We ran PET-OMAD-S (machine-learned potential) on luzonite-type In0.25Ga0.75P (P-43m, no. 215) and found that its longitudinal acoustic velocity (polycrystalline average) is 5.396 km s⁻¹, its aggregate shear-wave velocity VS is 2.990 km s⁻¹ and its Debye temperature from elastic constants is 357.3 K.